Simulation summary

Calculations on the fluorite-type copper dialuminide(210) surface with DFT (r2SCAN) yield a specific surface energy of 1.58 J/m².
Calculations on the Yb₂MgSi₂(100) surface (P4/mbm) with r2SCAN+rVV10 yield a specific surface energy of 1.55 J/m².
Calculations on the antiperovskite Sc₃PbB(100) surface with r2SCAN+rVV10 yield a specific surface energy of 1.55 J/m².
Calculations on the Be₄P₆N₁₂S(111̄) surface (Cm) with DFT (r2SCAN) (remark: may be polar) yield a specific surface energy of 1.22 J/m².
With DFT (PBE), we obtain for the ScZr₃(100) surface (Pm3̄m) a specific surface energy of 1.36 J/m².
Calculations on the BaPdH(111) surface (Cmcm) with DFT (r2SCAN) yield a specific surface energy of 0.35 J/m².
Calculations on the AgCoS₂(101̄7) surface (R3m) (NM calculation) with r2SCAN+rVV10 (remark: may be polar) yield a specific surface energy of 0.96 J/m².
With DFT (r2SCAN), we obtain for the ZrVP(101) surface (Pnma) a specific surface energy of 2.21 J/m².
With DFT (r2SCAN), we obtain for the (110) surface of NbRuAs (Ima2) a specific surface energy of 1.75 J/m².
Calculations on the Ba₂Pd₂As(100) surface (Immm) with DFT (r2SCAN) yield a specific surface energy of 0.52 J/m².
Calculations on the CsIr₂Si₂(001) surface (I4/mmm) (another termination) with DFT (PBE) yield a specific surface energy of 0.46 J/m².
Calculations on the (100) surface of Mo5SiSb2 (I4/mcm) with DFT (r2SCAN) yield a specific surface energy of 1.34 J/m².
Calculations on the LaPaIr₂(001) surface (Pmmn) with DFT (r2SCAN) yield a specific surface energy of 0.65 J/m².
With r2SCAN+rVV10, we obtain for the TiNH(331) surface (F4̄3m) (remark: may be polar) a specific surface energy of 1.13 J/m².
Calculations on the Ba₂Y₂Pd₃Au(001) surface (Pmm2) with DFT (r2SCAN) yield a specific surface energy of 0.22 J/m².
Calculations on the sodium hexafluoroscandate(111) surface (Fm3̄m) with DFT (r2SCAN) yield a specific surface energy of 0.03 J/m².
Calculations on the (10-10) surface of CaYCuI6 (P312) with r2SCAN+rVV10 (remark: perhaps lowered by a distortion) yield a specific surface energy of 0.20 J/m².
With r2SCAN+rVV10, we obtain for the V₃AlH(110) surface (Pm3̄m) a specific surface energy of 2.96 J/m².
With r2SCAN+rVV10, we obtain for the Zr₂GaC(101̄1) surface (P6₃/mmc) a specific surface energy of 2.15 J/m².
With DFT (r2SCAN), we obtain for the CaLaSi(0001) surface (P6₃/mmc) a specific surface energy of 0.76 J/m².
With DFT (r2SCAN), we obtain for the SmPtGe(210) surface (Pnma) a specific surface energy of 1.27 J/m².
Calculations on the (21-30) surface of La2Ac (P6/mmm) with DFT (PBE) yield a specific surface energy of 0.78 J/m².
Calculations on the LaRhSi₂(001) surface (Cmcm) with r2SCAN+rVV10 yield a specific surface energy of 1.51 J/m².
Calculations on the (111) surface of Li2PdSb (Fm-3m) with DFT (r2SCAN) yield a specific surface energy of 0.56 J/m².